First-principles data

## ScCoFeGe₂ (scandium cobalt iron germanide) [#119], (001)-plane biaxial strain: -0.75%
r²SCAN results
remark: without LO-TO splitting
highest optical phonon frequency at Γ: 350 1/cm